DFT results

AM05 predicts that Cd2SnGeO6 in #146 has an orientationally averaged effective hole mass (harmonic average) of 2.099 m_e.